formula, symmetry, system, theory, largest spin moment on one atom [μB]
Sr2IrBiO6, "P-1, #2", at the lattice parameters of Ba2IrBiO6, HSEsol, 1.038